Simulation summary

At the PBEsol at r²SCAN's lattice level, the P-In pair (PTe–InCd) in cadmium telluride (charge 0, C3v symmetry, local vibrational mode: the 2nd highest of 2, 2-fold degenerate) shows a harmonic vibrational frequency (64-site supercell, single k-point) of 281 1/cm.
At the rev-vdW-DF2//r²SCAN+rVV10 level, the etch step *ZnF + *O + HF(g) + H2O(g) → *ZnF-F + *O-H + H2O(g), where F is shared with Zn and Zn (HF splitting its H-F bond over ZnF and O, with H2O as the proton's relay) on fluorinated wurtzite ZnO(0001) with 5.6 bridging F per nm² (at a site with one O that starts bonded to Zn at 1.94, Zn at 2.01, Zn at 2.04 and Zn at 2.05 Å, 1.08 nm² cell) (remark: not checked against measurements; the polar slab has an unscreened field) shows a pre-reaction coadsorption energy of the two molecules (negative values indicate binding) of -1.94 eV, an E(separated products) − E(separated reactants) of -0.68 eV, a reaction energy before product desorption (relative to isolated reactants) of -1.47 eV and a desorption energy of the gas-phase product of 0.79 eV.
At the rev-vdW-DF2 level, the band of the bend of NH bonded to three Ti (the 3rd highest in wavenumber of 3 such; 11 modes per cell) on TiN(111) with a full layer of NH in place of the next N layer (0.9 nm² cell) (remark: not checked against measurements; an idealized termination) shows an integrated IR absorption intensity per cell, polarised along the surface normal of 0.0 km/mol.
At the rev-vdW-DF2 with HSE06 band edges level, As replacing P (AsP) in AlInP2 in P-4m2 (with the pure elements as reservoirs) (remark: not checked against measurements) shows an E_form (EF at midgap) of 0.18 eV and a preferred defect charge q with the electron chemical potential at mid-gap of 0.00 e.
According to RPBE, Zn at the Σ7 (321)[-111] symmetric tilt grain boundary in fcc Ir (one solute atom per 0.83 nm²) (remark: only its sign in r2SCAN was checked against measurements) has a change in Griffith work of interfacial separation per solute atom (Rice-Wang, negative if embrittling), solute at the energetically preferred site on either fracture surface of -1.32 eV.
At the PBE0-D3(BJ)//ωB97X-D3(BJ) level, the product complex of the gas-phase ligand exchange Co(tmeda)Cl2 + SiH2I2 → Co(tmeda)ClI + SiH2ClI (quartet; tmeda: tetramethylethylenediamine) (remark: not checked against measurements) shows a ΔH_298 with respect to the isolated reactants of -51.4 kJ mol⁻¹.
At the harmonic transition-state theory on rev-vdW-DF2 level, the surface reaction CH3OH(ads) → CH3O(ads) + H(ads) on Cp-covered Ru(10-15) (1.8 Cp nm⁻²) (1.69 nm² cell) (remark: this method missed its lab check on clean surfaces' barriers) shows a lg(k_fwd/s⁻¹) at 200 °C of 8.7, a lg(k_fwd/s⁻¹) at 300 °C of 9.4, a lg(k_fwd/s⁻¹) at 400 °C of 9.9 and a log10(k_rev/s⁻¹) at 300 °C, per site at unit coverages of 0.8.
According to DFT-r2SCAN, diffusion of the pair of substitutional Mo and a vacancy on Ti sites along the (011) twin boundary in C54 TiSi2 (with a the shortest axis and c the longest) (remark: not checked against measurements) has a migration barrier along [01-1] of 4.44 eV.